Simulation summary

At the optB86b-vdW level, the (100) facet of D022 Ni3W (t_film = 3.5 Å) (remark: doubtful: it includes the strain energy of another functional's geometry) shows a surface formation energy of 3.00 J/m2. According to HSE06 hybrid DFT, the (101) facet of tetragonal Fe2RuZr3 in No. 123 (t_film = 9.0 Å) has a magnetic moment of 0.37 μB per atom. According to HISS, the (100) facet of tetragonal F4Fr2Mg in No. 139 (t_film = 10.5 Å) (remark: doubtful: it includes the strain energy of another functional's geometry) has a surface formation energy of 0.31 J/m2. According to r2SCAN meta-GGA, the (100) facet of tetragonal In4Sn in No. 125 (t_film = 12.9 Å) has an average nearest-neighbour interatomic distance of 3.028 Å, a slab thickness between the outermost nuclei of 11.91 Å and a shortest interatomic contact of 2.973 Å. According to r2SCAN meta-GGA, La3Au2As4 in C2/m has a calculated band gap Eg of 0.00 eV. At the TASK level, neutral Ag_i in rhombohedral AgF6Ru in No. 148 (supercell size: 32 atoms) shows a total magnetic moment per cell of 11 Bohr magnetons and a maximum local spin moment of 2.091 Bohr magnetons. At the r2SCAN+SOC level, Sn_Ge (site 2 of 2) in monoclinic Ag4CdGe2S7 in No. 9 (1/4 substitution) (remark: doubtful: it includes the strain energy of another functional's geometry) shows a substitution energy of -0.11 eV. At the vdW-DF2 level, the (100) facet of monoclinic Mg4NiO5 in No. 12 (t_film = 17.1 Å) shows an electron work function of 4.53 eV. According to r2SCAN meta-GGA, the (010) facet of monoclinic AlF6In2 in No. 12 (t_film = 10.8 Å) (remark: doubtful) has an electron work function of 5.61 eV. At the HSE06 hybrid DFT level, Si_Ga in rhombohedral GaRh4Sc3 in No. 166 (1/4 substitution) shows a substitution energy of 0.22 eV. According to r2SCAN+SOC, the (001) facet of monoclinic In2Mg5Sn2 in No. 12 (t_film = 6.2 Å) (remark: doubtful) has a density of states within about 0.2 eV of the Fermi energy of 0.408 states/eV per atom. At the DSH level, tetragonal AsLaO8ScV in No. 119 shows a median ħω of optical transitions of 11.23 eV. According to HSE06 hybrid DFT, the (110) facet of cubic FeTa in No. 221 (t_film = 4.3 Å) (remark: doubtful) has an electron work function of 4.57 eV. According to r2SCAN meta-GGA, Zn2Cu3NiSe8 in Imm2 has a density of states within about 0.4 eV of the Fermi energy of 0.734 states/eV per atom and a ΔE_mix vs. F-43m Zn5NiSe8 and F-43m Cu5NiSe8 of 8.669 meV atom⁻¹. According to MGGAC, the (001) facet of orthorhombic CdPb2S3 in No. 71 (t_film = 6.1 Å) has a conduction band minimum below the vacuum level of 4.37 eV. According to SevenNet-0 (machine-learned potential), neutral S_i in rhombohedral IrKS2 in No. 166 (28-atom simulation cell, with respect to the elemental phases) has a defect formation energy of 1.17 eV. At the HSE06 hybrid DFT level, C_Se in tetragonal NiSe4Y5 in No. 87 (1/12 substitution) shows a density of states within about 0.4 eV of the Fermi energy of 0.383 states/eV per atom. At the DFT (PBEsol) level, the (101) facet of tetragonal ScTeZr in No. 129 (t_film = 10.9 Å) shows a density of states within about 0.2 eV of the Fermi energy of 1.164 states/eV per atom. According to HSE12s, the (110) facet of tetragonal Hf2PdPt3 in No. 99 (t_film = 9.7 Å) has an electron work function of 4.31 eV. At the mBEEF level, neutral V_O (site 6 of 6) in monoclinic CdMgO6Zn4 in No. 6 (24-atom simulation cell, with respect to the elemental phases) (remark: doubtful: it includes the strain energy of another functional's geometry) shows a defect formation energy of 3.46 eV. At the PET-OMAD-S (machine-learned potential) level, tetragonal N3Ti4 in No. 139 shows an elastic stiffness constant C44 of 100.7 GPa and a Poisson's ratio (Voigt–Reuss–Hill average) of 0.263. According to r2SCAN meta-GGA, hexagonal Al3CuGe2Mg3 in No. 189 has an E_f of -0.19 eV/atom. According to r2SCAN meta-GGA, neutral V_O (2-fold site) in rhombohedral Cu3O8P2 in No. 146 (supercell size: 26 atoms) (remark: not the ground state) has a total magnetic moment per cell of 6 Bohr magnetons and a maximum local spin moment of 0.700 Bohr magnetons. At the PET-OMat-S (machine-learned potential) level, neutral V_Hg (next to 4 Se) in trigonal ordered Cd0.5Hg0.5Se0.75Te0.25 in No. 156 (32-atom simulation cell, with respect to the elemental phases) shows a defect formation energy of 1.79 eV. According to mBEEF, the (100) facet of monoclinic Ge3NbSiTi in No. 5 (t_film = 8.6 Å) (remark: doubtful: it includes the strain energy of another functional's geometry) has a surface formation energy of 1.59 J/m2. At the r2SCAN+rVV10 level, neutral Cr_Ti in cubic ordered Hf0.5Ti0.5Cr2 in No. 216 (24-atom simulation cell, with respect to the elemental phases) shows a defect formation energy of 1.55 eV. At the HSE06 hybrid DFT level, the (110) surface of MgC2 in P42/mnm (5.5 Å film) shows a surface formation energy of 0.74 J/m2. At the r2SCAN+D3(BJ)-ATM level, the (001) facet of orthorhombic GeMg2O4 in No. 70 (t_film = 13.5 Å) shows a surface formation energy of 1.33 J/m2. According to PBEsol+DMFT, neutral Mn_V in tetragonal Al2Ir2Mn2TaV in No. 115 (supercell size: 32 atoms) has a maximum long-time d-shell magnetic moment in the paramagnetic phase of 2.864 Bohr magnetons and a maximum instantaneous local moment of a d shell of 3.183 Bohr magnetons. At the r2SCAN meta-GGA level, a (100) film of Rb2NiH4 (about 9 Å thick (on the ordered crystal's own axes), with Cl for the outermost H) shows a conduction band minimum below the vacuum level of 3.81 eV. According to SCAN, neutral Mo_i in orthorhombic MoO4P in No. 63 (48-atom simulation cell, with respect to the elemental phases) (remark: not the ground state; doubtful: it includes the strain energy of another functional's geometry) has a defect formation energy of 5.28 eV. At the r2SCAN meta-GGA level, the (010) facet of monoclinic CoNi3Pd in No. 8 (t_film = 5.1 Å) shows a magnetic moment of 0.96 μB per atom.